- triclinic BaDyFe4O7 (space group P1, #1): r²SCAN+U and HSE06 maximum thickness-shear-mode (TSM) coupling coefficient k² 16.4 %, largest thin-film piezoelectric coefficient e_31,f 1.95 C/m², max. energy harvesting FoM 19.2 GPa
- cubic Ag4(SO4)Te (space group P2_13, #198): DFT-r2SCAN maximum thickness-shear-mode (TSM) coupling coefficient k² 0.1 %, largest thin-film piezoelectric coefficient e_31,f 0.05 C/m², max. energy harvesting FoM 0 GPa
- orthorhombic Na3Gd(CO3)3 (space group Ama2, #40): r²SCAN and HSE06 maximum thickness-shear-mode (TSM) coupling coefficient k² 2.5 %, largest thin-film piezoelectric coefficient e_31,f 0.28 C/m², max. energy harvesting FoM 1.3 GPa
- K3Ta3O6(BO3)2 (space group P-62m): DFT-r2SCAN maximum thickness-shear-mode (TSM) coupling coefficient k² 0.7 %, largest thin-film piezoelectric coefficient e_31,f 0.49 C/m², max. energy harvesting FoM 1.3 GPa
- benitoite-type BaTiGe3O9: DFT-r2SCAN maximum thickness-shear-mode (TSM) coupling coefficient k² 0.2 %, largest thin-film piezoelectric coefficient e_31,f 0.15 C/m², max. energy harvesting FoM 0.21 GPa
- orthorhombic PtGeS (space group Pca2_1, #29): DFT-r2SCAN maximum thickness-shear-mode (TSM) coupling coefficient k² 0.3 %, largest thin-film piezoelectric coefficient e_31,f 0.29 C/m², max. energy harvesting FoM 0.4 GPa
- tetragonal CuBe2GaS4 (space group I-42m, #121): DFT-r2SCAN maximum thickness-shear-mode (TSM) coupling coefficient k² 0.4 %, largest thin-film piezoelectric coefficient e_31,f 0.14 C/m², max. energy harvesting FoM 0.3 GPa
- triclinic Ag3InF8 (space group P1, #1): PBEsol+U maximum thickness-shear-mode (TSM) coupling coefficient k² 1.0 %, largest thin-film piezoelectric coefficient e_31,f 0.14 C/m², max. energy harvesting FoM 0.38 GPa
- monoclinic Hf2(PO4)2(SO4) (space group Cc, #9): DFT-r2SCAN maximum thickness-shear-mode (TSM) coupling coefficient k² 0.2 %, largest thin-film piezoelectric coefficient e_31,f 0.09 C/m², max. energy harvesting FoM 0.13 GPa
- tetragonal AgGa5Se4S4 (space group P-42m, #111): DFT-r2SCAN maximum thickness-shear-mode (TSM) coupling coefficient k² 0.4 %, largest thin-film piezoelectric coefficient e_31,f 0.13 C/m², max. energy harvesting FoM 0.2 GPa
- orthorhombic AgZnPS4 (space group Pna2_1, #33): DFT-r2SCAN maximum thickness-shear-mode (TSM) coupling coefficient k² 1.2 %, largest thin-film piezoelectric coefficient e_31,f 0.21 C/m², max. energy harvesting FoM 0.6 GPa
- hexagonal KFe(HPO3)2 (space group P6_3mc, #186): r²SCAN+U and HSE06 maximum thickness-shear-mode (TSM) coupling coefficient k² 4.4 %, largest thin-film piezoelectric coefficient e_31,f 0.13 C/m², max. energy harvesting FoM 0.28 GPa
- α-eucryptite (LiAlSiO4) (space group R3, #146): DFT-r2SCAN maximum thickness-shear-mode (TSM) coupling coefficient k² 0.2 %, largest thin-film piezoelectric coefficient e_31,f 0.09 C/m², max. energy harvesting FoM 0.16 GPa
- hexagonal Y3FeAlS7 (space group P6_3, #173): r²SCAN and HSE06 maximum thickness-shear-mode (TSM) coupling coefficient k² 2.8 %, largest thin-film piezoelectric coefficient e_31,f 0.43 C/m², max. energy harvesting FoM 1.4 GPa
- orthorhombic Ba2YInS5 (space group Cmc2_1, #36): r²SCAN+rVV10 and r²SCAN maximum thickness-shear-mode (TSM) coupling coefficient k² 1.2 %, largest thin-film piezoelectric coefficient e_31,f 0.24 C/m², max. energy harvesting FoM 0.57 GPa
- CaBiO3 (space group R3): DFT-r2SCAN maximum thickness-shear-mode (TSM) coupling coefficient k² 5.8 %, largest thin-film piezoelectric coefficient e_31,f 1.12 C/m², max. energy harvesting FoM 7.6 GPa
- monoclinic SrCuCoF6 (space group C2, #5): r²SCAN+U and HSE06 maximum thickness-shear-mode (TSM) coupling coefficient k² 6.2 %, largest thin-film piezoelectric coefficient e_31,f 0.43 C/m², max. energy harvesting FoM 3.0 GPa
- tetragonal LaYCu2O2S2 (space group P4mm, #99): DFT-r2SCAN maximum thickness-shear-mode (TSM) coupling coefficient k² 18.7 %, largest thin-film piezoelectric coefficient e_31,f 1.34 C/m², max. energy harvesting FoM 8.9 GPa
- tetragonal Zn5TeSe4 (space group I-4m2, #119): DFT-r2SCAN maximum thickness-shear-mode (TSM) coupling coefficient k² 0.0 %, largest thin-film piezoelectric coefficient e_31,f 0.04 C/m², max. energy harvesting FoM 0 GPa